First-principles data

## SiC (R3m), atomically thin sheet, 1 monolayer
TASK results
ionization potential (IP): 5.15 eV
experimental value: SiC (phase not stated): ionisation energy 6.46 eV (p-type; sum of electron affinity and band gap)

## Mg2CdZnSe4 (P3m1), (11-20) facet, film thickness 10.4 Å
DFT-HSE06 results
ionization potential (IP): 6.41 eV

## Mg2AgAlSe4 (I-42m), (100) surface, 14.9 Å film
DFT-PBEsol results
ionization potential (IP): 5.94 eV

## SnGeBi4Te8, atomically thin sheet
optB88-vdW results
ionization potential (IP): 5.11 eV

## Ta2VO6 (C2/m), (010) facet, film thickness 3.7 Å
DFT-r2SCAN results
ionization potential (IP): 3.78 eV

## MgCd2HgTe4 (R3m), (11-20) facet, film thickness 4.6 Å
DFT-r2SCAN results
ionization potential (IP): 5.61 eV

## InSbS4 (P2/m), atomically thin sheet, 3L
DFT-HSE06 results
ionization potential (IP): 6.95 eV

## AlGeO3 (P-31m), (10-10) facet, film thickness 16.8 Å
DFT-HSE06 results
ionization potential (IP): 7.48 eV

## Hf2FePtSb2 (I-42d), (110) surface, 6.6 Å film
DFT-r2SCAN results
remark: doubtful
ionization potential (IP): 4.16 eV

## Pb3CdS2Se2 (R-3m), (11-20) facet, film thickness 4.2 Å
DFT-r2SCAN results
ionization potential (IP): 5.16 eV

## Pb3SeTe2 (Pmmn), (010) facet, film thickness 6.4 Å
DFT (LDA) results
ionization potential (IP): 4.78 eV

## Pb4CdS5 (Immm), (001) surface, 10.3 Å film
DFT-HSE06 results
ionization potential (IP): 4.54 eV

## MnTeMoO6, S substituting for O (3-fold site) in a sheet, 1 in 24
HSE03 results
remark: not the ground state; doubtful
ionization potential (IP): 6.63 eV

## SrHI (P4/nmm), sheet, 1 layer
r2SCAN+D3(BJ) results
ionization potential (IP): 6.80 eV

## Rb2LiAlH6 (Fm-3m), (110) surface, 11.3 Å film
DFT-PBEsol results
ionization potential (IP): 4.30 eV

## WSe2, atomically thin sheet
TASK results
ionization potential (IP): 5.16 eV

## Tl2Cu2GeTe4 (Fmm2), (110) facet, film thickness 8.3 Å
DFT-HSE06 results
ionization potential (IP): 5.51 eV

## ordered SnS1.5Se0.5 (Cm), atomically thin sheet, 2L
DFT (LDA) results
remark: doubtful
ionization potential (IP): 6.64 eV

## MgC2, (110) film, about 14 Å thick, with Ge for the outermost C
HSEsol results
ionization potential (IP): 5.89 eV

## In2Te3 (R-3c), (0001) surface, 10.0 Å film
DFT-HSE06 results
remark: doubtful: this k-mesh is coarse for a metal
ionization potential (IP): 5.89 eV

## TlCuSe (P4/nmm), atomically thin sheet, 2L
DFT-HSE06 results
ionization potential (IP): 3.22 eV

## CdSn4Se5 (I4/m), (100) facet, film thickness 9.3 Å
DFT (LDA) results
ionization potential (IP): 4.58 eV

## In2PAs (Pmn21), (100) surface, 8.5 Å film
DFT (LDA) results
ionization potential (IP): 5.17 eV

## CsMnInCl6 (P312), (11-20) surface, 6.5 Å film
optB88-vdW results
ionization potential (IP): 6.13 eV

## RhPCl2 (P3m1), atomically thin sheet, 3L
vdW-DF2 results
remark: doubtful
ionization potential (IP): 7.53 eV

## In3AlN2As2 (Cm), (010) facet, film thickness 7.3 Å
r2SCAN+rVV10 results
ionization potential (IP): 4.94 eV

## AgBSe2, atomically thin sheet
DFT-r2SCAN results
ionization potential (IP): 5.83 eV

## Cu2InGaSe2Te2 (C2), (100) surface, 14.7 Å film
HISS+SOC results
ionization potential (IP): 5.47 eV

## NaErCl4 (P2/c), (001) facet, film thickness 6.8 Å
DFT-PBEsol results
ionization potential (IP): 7.42 eV

## NaBa2RuO6 (Fm-3m), (110) facet, film thickness 5.8 Å
HISS results
ionization potential (IP): 6.22 eV

## In3Al2P3As2 (Imm2), (100) facet, film thickness 4.1 Å
DFT-r2SCAN results
ionization potential (IP): 5.41 eV

## TiSiC2 (P-4m2), (100) facet, film thickness 7.9 Å
DFT-HSE06 results
ionization potential (IP): 4.80 eV